DFT results

Q: What does DFT-r2SCAN give for Ca₂CoRu₃B₄ in P-4m2?
A: The cell volume per atom is 14.8 Å3/atom.

Task: estimate the DFT-r2SCAN result for DyIrGe in Pnma.
Answer: bulk modulus B_0 148 GPa

Q: What does DFT-r2SCAN give for the (10-17) surface of Ca2NF in R-3m?
A: The surface energy is 0.81 J/m².

Q: What does DFT-r2SCAN give for Zr₂PtSi₂ in C2/m?
A: The formation energy is -1.09 eV/atom.

Q: What does DFT-r2SCAN give for a neutral Cr vacancy in MgCr2Se4 in Fd-3m?
A: The total magnetic moment difference (cell with one vacancy minus perfect cell) is -6 μB.

Task: estimate the DFT-r2SCAN result for the (121) face of FePd₄ in I4/m.
Answer: H₂S adsorption energy ΔE_ads in the molecular state from r2SCAN -0.72 eV

Q: What does DFT-r2SCAN give for YC in C2/m (remark: the magnetic order is undecided)?
A: The magnetization M is 0.09 μB per atom.

Task: estimate the DFT-r2SCAN result for the (102) surface of MgZnSi2As4 in I-4.
Answer: surface energy 0.76 J/m²

Q: What does DFT-r2SCAN give for the (3-2-12) face of Sr₃GeN₃ in R-3?
A: The IP is 2.38 eV.

Task: estimate the DFT-r2SCAN result for BaZr(BO₃)₂ in R-3c.
Answer: bulk modulus B_0 98 GPa

Q: What does DFT-r2SCAN give for orthorhombic Ca₃Mn₂O₇ in Cmc2₁?
A: The elongation of the Wulff shape is 1.056, the area fraction of the dominant facet family in the Wulff shape is 40 % and the ⟨γ⟩_Wulff is 1.16 J/m².

Task: estimate the DFT-r2SCAN result for SrEuMnO4 in I4mm.
Answer: mass density 6.62 g cm⁻³, energy relative to competing phases -9 meV/atom, energy of cohesion 5.51 eV/atom and density of states at the Fermi energy 0.76 per eV per atom

Task: estimate the DFT-PBEsol result for the (201) face of ZrNb₅C₅ in C2/m.
Answer: surface energy 2.51 J/m²

Task: estimate the r²SCANh result for Ba₂InSbTe₅ in Pnma.
Answer: formation energy -1.17 eV/atom

Task: estimate the DFT-r2SCAN result for the (010) face of Ti₆Ge₅ in Ibam.
Answer: workfunction 4.45 eV

Task: estimate the DFT-r2SCAN result for Li₄P₂O₇ in P-1.
Answer: mass density 2.36 g cm⁻³, energy relative to competing phases -5 meV/atom and energy of cohesion 5.06 eV/atom

Q: What does DFT-PBEsol give for ThNi₂Si₂ in I4/mmm?
A: The bulk modulus B_0 is 165 GPa.

Q: What does DFT-r2SCAN give for the (001) face of TiPdSi in Pnma?
A: The workfunction is 4.25 eV.

Q: What does DFT-r2SCAN give for Pd₂Cu₅ in C2/c?
A: The mass density is 10.04 g cm⁻³, the energy relative to competing phases is 25 meV/atom, the energy of cohesion is 4.03 eV/atom and the density of states at the Fermi energy is 0.31 per eV per atom.

Q: What does DFT-PBEsol give for the (011) face of Y₂Ir₅B₄ in Fmmm?
A: The surface energy is 2.23 J/m².

Q: What does DFT-r2SCAN give for the (411) face of Sc₁₂Co₆In in Im-3?
A: The workfunction is 3.17 eV.

Task: estimate the DFT-r2SCAN result for the (010) face of ZrCd₇Sb₁₆ in C2.
Answer: surface energy 0.35 J/m²

Task: estimate the the study of doping limits (r²SCAN, against HSE06's band edges) result for BaAl₂O₄ in Pnma.
Answer: n-type doping limit below the CBM 1.90 eV

Task: estimate the DFT-r2SCAN result for BiSbO₄ in I4₁/a.
Answer: magnetization M 0.00 μB per atom